| compound | space group | method | result |
|---|---|---|---|
| FrLuSe2 | R-3m | r2SCAN+rVV10 | volume 31.4 Å³/atom |
| calcium tartrate (CaH4C4O6) | #20 | r2SCAN | effective electron mass in the a direction 2.6 m_e; electron effective mass along b 3.9 m_e; effective electron mass in the c direction 7.3 m_e |